First-principles data

Task: estimate the DFT (r2SCAN) result for Ti2Ni-type Mg2Pd.
Answer: CIELAB b* 8

Task: estimate the DFT (r2SCAN) result for URuSb2 [P4/nmm].
Answer: color coordinate a* 2

Q: What does r2SCAN+rVV10 give for Ag2Te2S [C2/m]?
A: The CIELAB b* is -4.

Q: What does DFT (r2SCAN) give for MgCo6Ge6 [P6/mmm]?
A: The CIELAB b* is 5.

Q: What does DFT (r2SCAN) give for PaPt2Al [P6_3/mmc]?
A: The CIELAB chroma C* is 6.

Task: estimate the DFT (r2SCAN) result for HfNi4P2 [P4_2/mnm].
Answer: CIELAB chroma C* 3

Task: estimate the DFT (r2SCAN) result for NbVC [P3m1].
Answer: color coordinate a* -1

Q: What does DFT (r2SCAN) give for MnFeSi4 [P4/mmm]?
A: The CIELAB b* is 2.

Task: estimate the DFT (r2SCAN) result for LaPdCu4 [P-6m2].
Answer: CIELAB b* 3

Q: What does DFT (r2SCAN) give for RbAgF3 [I4/mcm]?
A: The colour parameter L* is 84, the color coordinate a* is -25, the CIELAB b* is 65 and the CIELAB chroma C* is 69.

Task: estimate the DFT (r2SCAN) result for CeMgPd [P-62m].
Answer: colour parameter L* 79, color coordinate a* 3, CIELAB b* 8 and CIELAB chroma C* 9

Task: estimate the DFT (r2SCAN) result for U2N2Se [P-3m1].
Answer: color coordinate a* 5, CIELAB b* -1 and CIELAB chroma C* 6

Q: What does DFT (r2SCAN) give for PrCo2Ge2 [I4/mmm]?
A: The CIELAB chroma C* is 4.

Task: estimate the DFT (r2SCAN) result for CoPt2 [Cmcm].
Answer: colour parameter L* 86, color coordinate a* 1, CIELAB b* 3 and CIELAB chroma C* 3

Task: estimate the r2SCAN+U result for CuNi2O4 [Fd-3m].
Answer: CIELAB b* 4

Q: What does DFT (r2SCAN) give for Co5Al [Cmmm]?
A: The CIELAB b* is 4 and the CIELAB chroma C* is 4.